In$_{5}$Sn$_{6}$ (space group C2/m), (110) face, film 5.4 angstroms in thickness by LDA → WF 4.5 eV
AgZn$_{2}$AlSe$_{4}$ (space group I-42m), $\mathrm{Ni_{Al}}$ defect, sublattice concentration 1/5 by r2SCAN → net spin magnetization integrated over the cell 3 μB, maximum spin magnetic moment on a single atom 1.467 μB